[LAK on r2SCAN geometries] low-density amorphous InGaZnO₄ (4.75 g/cm³), O atom (bonded to 1 In, 1 Ga and 1 Zn; 3.85 Å from the defect) at interstitial H (charge +1; as a hydroxyl; nearest metals In at 2.5 Å, In at 2.5 Å, Zn at 2.6 Å, In at 2.7 Å and In at 2.7 Å) (remark: such values missed their lab check; a learned potential made the glass): electric quadrupole coupling constant C_Q of the O-17 nucleus = 3.91 MHz
[optB88-vdW//rev-vdW-DF2] the reaction CF2O* → CFO* + F* on Rh(111) (remark: the same calculation in rev-vdW-DF2 missed its lab check; no saddle was found on the path): activation energy along the proposed path, from the adsorbed reactant = 0.10 eV, peak energy of the proposed reaction pathway with respect to the gaseous reactant = -0.51 eV
[transition-state theory on HSE06-D3(BJ)//r2SCAN+rVV10] amorphous TiO2 with 4.1 OH per nm², bis(ethylcyclopentadienyl)ruthenium adsorbed on a full inhibitor layer of ethanol (bound by EtOH + OH* → C2H5O* + H2O; 4.1 per nm²), 1.46 nm² cell (remark: not checked against measurements; one patch of a glass that a learned potential made; with estimated vibrations): Arrhenius activation energy E_a,des for desorption of the intact molecule, T = 250 °C = 0.74 eV, log10 of the molecular desorption rate constant in s⁻¹ at 150 °C = 9.4, log10 of the molecular desorption rate constant in s⁻¹ at 250 °C = 11.1, log10 of the molecular desorption rate constant in s⁻¹ at 350 °C = 12.2
[GGA-PBEsol] scandium-doped Hf₀.₅Zr₀.₅O₂ in the polar Pca2_1 phase, Sc on 6.25% of cation sites with compensating V_O on 1.56% of O sites, ε_biax = -1%, (111) film, one Hf₁₅Zr₁₅Sc₂O₆₃ SQS, monodomain, axes: 1 long, 3 along P (P = 0 in fluorite) (remark: not checked against measurements): d33,f (clamped film, out-of-plane) = -2.01 pm/V
[transition-state theory on r2SCAN+rVV10] methylated amorphous SiO2 (a model of SiOCH), with 2.8 Si-CH3 and 1.4 OH per nm², reaction O-H* + Ru(tmm)(CO)3 → O-Ru(CO)3(tmm·H)* (Ru(tmm)(CO)3 = tricarbonyl(trimethylenemethane)ruthenium) at a full inhibitor layer of butyltrihydroxysilane (bound by Si(nBu)(OH)3 → SiC4H11O3* + H*; 2.8 per nm²), 1.45 nm² cell, gas at 10 Pa (remark: not checked against measurements; from a constrained structure, not a true saddle; one patch of a glass that a learned potential made; the slab may have a lower form; the true top may be higher; with estimated vibrations): log10 of the first-order pre-exponential factor for reaction of the adsorbed species in s⁻¹ at 250 °C = 13.1, log10 of the rate constant from the adsorbed state in s⁻¹ at 250 °C = -7.1
[transition-state theory on rev-vdW-DF2//r2SCAN+rVV10] amorphous HfO2 with 6.7 OH per nm², reaction O-H* + HfCp2Cl2 → O-Hf(C5H5)2Cl* + HCl (HfCp2Cl2 = dichlorobis(cyclopentadienyl)hafnium) at a full inhibitor layer of aniline (bound by aniline + OH* → C6H6N* + H2O; 4.2 per nm²), 1.19 nm² cell, gas at 10 Pa (remark: not checked against measurements; from a constrained structure, not a true saddle; one patch of a glass that a learned potential made; with estimated vibrations): log10 of the rate constant from the adsorbed state in s⁻¹ at 250 °C = -31.3
[RPBE//r2SCAN+rVV10] bare Ru(0001), reaction Ta(NtBu)(NMe2)3 → Ta(NMe2)3* + NtBu* (Ta(NtBu)(NMe2)3 = (tert-butylimido)tris(dimethylamido)tantalum), 1.01 nm² cell (remark: r2SCAN+rVV10 missed its lab check on barriers; crowded by its periodic images): barrier height measured from the adsorbed state = 0.97 eV, transition-state energy referenced to the reactants at infinite separation = 1.73 eV
[ωB97M-V/SMD//B3LYP-D4] aqueous cleavage of the Si-H bond of Si-H on the dimer of a nine-atom cage cut from Si(100) and capped with H (a cluster model of silicon) by water, associative reaction in pure water with 3 more waters included explicitly (remark: this method missed its lab check): overall free-energy barrier ΔG‡ (25 °C, largest climb from the reactants or any earlier minimum) = 138.6 kJ mol⁻¹, log10 of the Eyring rate constant per bond (s⁻¹) in pure water at 25 °C = -11.5
[r2SCAN ΔSCF on r2SCAN+rVV10 geometries] bare Cu(111) slab, Ge atom (bonded to 3 H, and to 3 Cu of the surface; one of 2 alike) of intact adsorbed Ge2H6, coverage 1.14 × 10¹⁴ cm⁻² (remark: its lab check passed, but had no case like this; partly dissociated, with a bond stretched by over 18%; a 3p hole stands in for the 3d one; at best metastable, as a reacted form is lower): Ge 3d5/2 core-electron binding energy (CEBE) from E_F on a scale anchored to one measured line = 29.42 eV
[transition-state theory on r2SCAN+rVV10] otherwise Br-covered Si(001)-2×1, reaction PH3(g) → PH2* + H* (dissociative adsorption) at the two atoms of one dimer (bare Si and bare Si), 2.36 nm² cell (remark: this method missed its lab check on barriers): log10 k (s⁻¹) for barrier crossing from the adsorbed state, 400 °C = 8.3, log10 k (s⁻¹) for barrier crossing from the adsorbed state, 600 °C = 9.3, log10 k (s⁻¹) for barrier crossing from the adsorbed state, 800 °C = 9.9, log10 k (s⁻¹) for barrier crossing from the adsorbed state, 1000 °C = 10.4
[RPBE ΔSCF on r2SCAN+rVV10 geometries] bare Mo(110) slab, Si atom (in Cl3Si; bonded to 3 Cl, and to 2 Mo of the surface) of the adsorbed product of the step SiCl4 → SiCl3* + Cl*, coverage 0.89 × 10¹⁴ cm⁻² (remark: its lab check passed, but had no case like this; the product may have lower forms): Si 2p3/2 core-electron binding energy (CEBE) from E_F on a scale anchored to one measured line = 101.12 eV
[LAK on r2SCAN geometries] In-Ga-Zn oxide (amorphous, 4:2:3 metal atomic ratio), O atom (bonded to 1 In and 2 Zn; 3.48 Å from the defect) at an O vacancy (charge 0; the missing O was bonded to 3 In; nearest metals In at 1.6 Å, In at 2.0 Å, In at 2.2 Å, Ga at 3.0 Å and Zn at 3.2 Å) (remark: such values missed their lab check; a learned potential made the glass): electric quadrupole coupling constant C_Q of the O-17 nucleus = 4.16 MHz
[HSE] β-Si3N4 [P63/m], Al on Si's site next to a vacancy of N, charge +1, spin 1/2, on the N site with 3 Si at a mean 1.73 Å, about Cs symmetry, nucleus: Si with 4 N at 1.72 to 1.76 Å, 2.97 Å from the atom with the most spin, mean of 2 alike (remark: this charge is never the stable one): atomic spin population (Voronoi partitioning) = 0.003 electrons, spin-up minus spin-down s occupation in the atom's PAW sphere = 0.001 electrons, p-orbital spin population in the atom's PAW sphere = 0.001 electrons, d-orbital spin population in the atom's PAW sphere = 0.001 electrons
[r2SCAN+rVV10//rev-vdW-DF2] elementary step CpAl(CH₃CH(CH₂)CH₃)2* → CpAl(CH₃CH(CH₂)CH₃)* + CH₃CH(CH₂)CH₃* over Al₃Sc(111) with mixed Al/Sc termination (remark: the same calculation in rev-vdW-DF2 missed its lab check): intrinsic activation energy of the surface step, from the adsorbed reactant = 0.60 eV, TS energy vs. gas-phase reactant = -0.99 eV
[RPBE] diffusion of the Al vacancy along the Σ5 (210)[001] symmetric tilt grain boundary in CsCl-type RuAl (remark: not checked against measurements; not relaxed in its magnetic state): lowest-direction migration energy relative to bulk = -1.13 eV, migration barrier in the easiest direction minus the bulk's, plus the segregation energy = -2.16 eV
[r2SCAN-D4//ωB97X-D3(BJ)] gas-phase ion-pair formation e⁻ + SnH2(NMe2)2 → SnH2(NMe2)⁺ + NMe2⁻ + e⁻ (remark: not checked against measurements): thermodynamic threshold (T = 0 K) = 8.45 eV
[scalar-relativistic CCSD(T)] isolated neutral Co–Sn atom pair, lowest state found, head-on (180° c.m. scattering), c.m. energies (remark: not checked against measurements; less sure, as one determinant describes the pair poorly): turning-point distance for a collision energy of 1 eV = 1.892 Å, turning-point distance for a collision energy of 3 eV = 1.788 Å, turning-point distance for a collision energy of 100 eV = 1.101 Å
[r2SCAN ΔSCF on r2SCAN+rVV10 geometries] bare, unpassivated (0001) surface of the α polymorph of Al₂O₃, C atom (bonded to 3 H and C; one of 4 alike) of intact adsorbed SiH2(NEt2)2, coverage 0.73 × 10¹⁴ cm⁻² (remark: its lab check passed, but had no case like this; partly dissociated, with a bond stretched by over 18%): C 1s core-electron binding energy (CEBE) from the adsorbate-free substrate's vacuum level on a scale anchored to one measured line = 289.71 eV
[PBE0-D3(BJ)/SMD//B3LYP-D4] OH⁻-mediated Sn–O bond scission in the SnO₂ model cluster Sn(OH)₃-OSn(OH)₃ in water, extra explicit H2O: 2, etchant: 1 mol/L, reaction type: hydrolysis (remark: this method missed its lab check; includes the metal's uptake of water; the metal may hold too few waters; forms with a further bridge, which can be much lower, were left out): G(reactant complex) − G(separated reactants) at 25 °C = -119.4 kJ mol⁻¹, free energy barrier to Sn–O bond breaking measured from the isolated reactants at 25 °C = -76.6 kJ mol⁻¹, ΔG_PC relative to isolated reactants (T = 25 °C) = -89.8 kJ mol⁻¹
[PBE0-D3(BJ)] gaseous [ZnMeF]2: electric dipole moment = 0.00 D, energy of the highest-lying occupied molecular orbital = -7.98 eV, theoretical HOMO-LUMO separation = 7.11 eV, zero-point energy (ZPE) = 199.0 kJ mol⁻¹, S°_298 = 436 J/(mol K), harmonic wavenumber of the strongest infrared band = 446 1/cm
[HSE] an O vacancy with added NH near the interface of amorphous Al2O3 on amorphous InGaZnO4, 2.0 Å into the amorphous Al2O3 from interface 1 (remark: one site in one model): total spin moment in charge state +1 = 1 Bohr magnetons, Hirshfeld spin population of the most spin-polarized atom, N, charge state +1 = 0.78 Bohr magnetons
[r2SCAN molecular dynamics] H:Si₀.₅Ge₀.₅(100)-2×1 with one terminal H on each of the two atoms of every dimer, recoil ejection of SiH from the surface, kick 25° from the outward normal at a random open azimuth to the group SiH as a whole, which has 3 Si-Ge bonds to the surface and whose Si lies 1.47 Å below the highest atom, 1.22 nm² cell at 0 K, one trajectory after a recoil of 8.095 eV: highest force resisting detachment of SiH from the surface = 4.24 eV/Å, Δz(SiH) at peak force = 1.02 Å, θ of ejected SiH (from the normal, on clearing the surface) = 59 °, E_trans,∥(SiH) on clearing the surface = 0.40 eV, kinetic part of the SiH rovibrational energy at escape = 0.22 eV, slab kinetic energy at the moment of SiH escape = 0.77 eV
[LAK on r2SCAN geometries] non-crystalline Ga₂O₃, O atom (bonded to 3 Ga; 3.52 Å from the defect) at an O vacancy (charge +2; the missing O was bonded to 2 Ga; nearest metals Ga at 2.4 Å, Ga at 2.7 Å, Ga at 3.0 Å, Ga at 3.3 Å and Ga at 3.5 Å) (remark: such values missed their lab check; a learned potential made the glass): electric quadrupole coupling constant C_Q of the O-17 nucleus = 5.33 MHz